orthorhombic F6TiU in No. 71; r²SCAN+U; nearest neighbours (Ti–F) 1.97 Å; nearest neighbours (U–F) 2.31 Å
tetragonal Ga2SiTe in No. 122; r²SCAN+rVV10; nearest neighbours (Ga–Si) 2.39 Å; nearest neighbours (Ga–Te) 2.73 Å
tetragonal BaGeInMg2 in No. 107; r²SCAN; nearest neighbours (In–Ge) 2.77 Å; nearest neighbours (Mg–Ge) 2.82 Å; nearest neighbours (Ba–Ge) 3.60 Å
La2NS in R-3m; r²SCAN; nearest neighbours (La–N) 2.66 Å; nearest neighbours (La–S) 2.95 Å
tetragonal GaMnNbO6 in No. 102; r²SCAN+U; nearest neighbours (Mn–O) 1.89 Å; nearest neighbours (Ga–O) 1.95 Å; nearest neighbours (Nb–O) 1.97 Å
triclinic C30H22Cl6N6Pd in No. 2; r²SCAN+rVV10; nearest neighbours (C–H) 1.08 Å; nearest neighbours (C–N) 1.33 Å; nearest neighbours (C–C) 1.38 Å; nearest neighbours (C–Cl) 1.77 Å; nearest neighbours (Pd–N) 2.01 Å
rhombohedral Ge4Sn2Te7 in No. 166; r²SCAN+rVV10; nearest neighbours (Ge–Te) 2.79 Å; nearest neighbours (Sn–Te) 2.99 Å
rhombohedral Ag2AuInLa4 in No. 166; r²SCAN; nearest neighbours (La–Au) 3.14 Å; nearest neighbours (La–Ag) 3.21 Å; nearest neighbours (La–In) 3.39 Å
rhombohedral Au4CaGaZn2 in No. 166; r²SCAN; nearest neighbours (Au–Zn) 2.59 Å; nearest neighbours (Au–Ga) 2.65 Å; nearest neighbours (Ca–Au) 3.11 Å
trigonal Br6CsLaSn in No. 149; r²SCAN+rVV10; nearest neighbours (La–Br) 2.95 Å; nearest neighbours (Sn–Br) 2.97 Å; nearest neighbours (Cs–Br) 3.56 Å
monoclinic Ga2IrY2 in No. 12; r²SCAN; nearest neighbours (Ir–Ga) 2.48 Å; nearest neighbours (Ga–Ga) 2.60 Å; nearest neighbours (Y–Ga) 2.99 Å
V7C3 in Pnma; r²SCAN; nearest neighbours (V–C) 2.09 Å
monoclinic GaLi4O6Os in No. 5; r²SCAN; nearest neighbours (Os–O) 1.97 Å; nearest neighbours (Ga–O) 1.99 Å; nearest neighbours (Li–O) 2.05 Å
LiNiNp2S5 in Cmc21; r²SCAN; nearest neighbours (Ni–S) 2.20 Å; nearest neighbours (Li–S) 2.47 Å; nearest neighbours (Np–S) 2.82 Å
monoclinic CoLa6Pd2Pt in No. 14; r²SCAN; nearest neighbours (La–Co) 2.62 Å; nearest neighbours (La–Pt) 2.88 Å; nearest neighbours (La–Pd) 2.97 Å
tetragonal Ag3Ca2Zn5 in No. 115; r²SCAN; nearest neighbours (Zn–Zn) 2.55 Å; nearest neighbours (Ag–Zn) 2.58 Å; nearest neighbours (Ag–Ag) 2.74 Å; nearest neighbours (Ca–Zn) 3.13 Å
hexagonal CsF9Zn3 in No. 191; r²SCAN; nearest neighbours (Zn–F) 1.93 Å; nearest neighbours (Cs–F) 3.25 Å
tetragonal AuIrMg2 in No. 139; r²SCAN; nearest neighbours (Mg–Au) 2.76 Å; nearest neighbours (Mg–Ir) 2.76 Å
HfInBi2 in R-3m; r²SCAN+rVV10; nearest neighbours (Hf–Bi) 3.10 Å; nearest neighbours (In–Bi) 3.35 Å
orthorhombic CsF5Te in No. 62; r²SCAN; nearest neighbours (Te–F) 1.90 Å; nearest neighbours (Cs–F) 3.07 Å
orthorhombic Bi4SrTi3 in No. 69; r²SCAN+rVV10; nearest neighbours (Ti–Bi) 2.88 Å; nearest neighbours (Sr–Bi) 3.34 Å
orthorhombic CsNpO6Ta in No. 74; r²SCAN+U; nearest neighbours (Ta–O) 1.95 Å; nearest neighbours (Np–O) 2.04 Å; nearest neighbours (Cs–O) 3.32 Å
triclinic C17H16N2S3 in No. 2; r²SCAN+rVV10; nearest neighbours (C–H) 1.08 Å; nearest neighbours (C–N) 1.36 Å; nearest neighbours (C–C) 1.37 Å; nearest neighbours (C–S) 1.67 Å
triclinic C26H34Cl4NOPPd in No. 1; r²SCAN+rVV10; nearest neighbours (N–Pd) 2.04 Å; nearest neighbours (Pd–Cl) 2.30 Å